Calculated properties

Task: estimate the r2SCAN meta-GGA result for the 99Ru Mössbauer resonance in AsNdORu (space group P4/nmm, #129).
Answer: Ru Mössbauer isomer shift with respect to ruthenium metal -0.49 mm/s, Ru quadrupole coupling constant 0.33 mm/s, electric field gradient Vzz at Ru 4.27 ×10²¹ V/m² and ηQ(Ru) 0.00

Task: estimate the r2SCAN meta-GGA result for the 99Ru Mössbauer resonance in AlCoNbRu (space group F-43m, #216).
Answer: Ru Mössbauer isomer shift with respect to ruthenium metal -0.04 mm/s, Ru quadrupole coupling constant -0.04 mm/s, electric field gradient Vzz at Ru -0.56 ×10²¹ V/m² and ηQ(Ru) 0.00

Task: estimate the r2SCAN meta-GGA result for the 99Ru Mössbauer resonance in Mn₂NRuZn (space group P4/mmm, #123).
Answer: Ru Mössbauer isomer shift with respect to ruthenium metal -0.54 mm/s, Ru quadrupole coupling constant -0.30 mm/s, electric field gradient Vzz at Ru -3.92 ×10²¹ V/m² and ηQ(Ru) 0.00

Q: What does r2SCAN meta-GGA give for the 99Ru Mössbauer spectrum of Y2Ru2Zn (space group C2/c)?
A: The Ru Mössbauer isomer shift with respect to ruthenium metal is 0.11 mm/s, the Ru quadrupole coupling constant is 0.41 mm/s, the electric field gradient Vzz at Ru is 5.33 ×10²¹ V/m² and the ηQ(Ru) is 0.75.

Q: What does r2SCAN meta-GGA give for the 99Ru Mössbauer spectrum of Sc2RuSn2 (space group C2/m)?
A: The Ru Mössbauer isomer shift with respect to ruthenium metal is -0.28 mm/s, the Ru quadrupole coupling constant is 0.50 mm/s, the electric field gradient Vzz at Ru is 6.44 ×10²¹ V/m² and the ηQ(Ru) is 0.00.

Q: What does r2SCAN meta-GGA give for the 99Ru Mössbauer resonance in Pd₆RuTa₂ (space group C2/m, #12)?
A: The Ru Mössbauer isomer shift with respect to ruthenium metal is -0.12 mm/s, the Ru quadrupole coupling constant is -0.61 mm/s, the electric field gradient Vzz at Ru is -7.90 ×10²¹ V/m² and the ηQ(Ru) is 0.16.

Q: What does r2SCAN meta-GGA give for the 99Ru Mössbauer resonance in EuGe₂RhRu (space group I-4m2, #119)?
A: The Ru Mössbauer isomer shift with respect to ruthenium metal is -0.48 mm/s, the Ru quadrupole coupling constant is 0.09 mm/s, the electric field gradient Vzz at Ru is 1.18 ×10²¹ V/m² and the ηQ(Ru) is 0.00.

Task: estimate the r2SCAN meta-GGA result for the 99Ru Mössbauer resonance in BGe₂Ru₃Zr₃ (space group P-62m, #189).
Answer: Ru Mössbauer isomer shift with respect to ruthenium metal -0.26 mm/s, Ru quadrupole coupling constant 0.41 mm/s, electric field gradient Vzz at Ru 5.24 ×10²¹ V/m² and ηQ(Ru) 0.67